Calculated properties

Within r2SCAN+rVV10, AlCl₃ adsorbed on amorphous HfO₂ with 6.7 F per nm² (molecular adsorption, coverage 0.84 nm⁻²) (remark: one small patch, and a learned potential made the glass; the surface is metastable, as it has a lower form) is found to have a shortest bond from adsorbate Cl to surface Hf of 2.77 Å, a shortest bond from adsorbate Al to surface F of 1.74 Å and a largest adsorption-induced change in Al-Cl bond length of 0.103 Å.